DFT results

crystal	space group	case	functional	result
Ga1 In1 N2	P3m1, trigonal	substitutional iron impurity at the gallium site (site 2 of 3), 1 in 9	DFT (PBE)	total magnetic moment per cell 4.941 μ_B; highest spin magnetic moment among all atomic sites 3.719 μ_B
Br1 Mo1 Te4	P1̄, triclinic	substitutional bismuth impurity at the tellurium site (site 3 of 4), 1 in 16	PBE+D3(BJ)	highest spin magnetic moment among all atomic sites 0.297 μ_B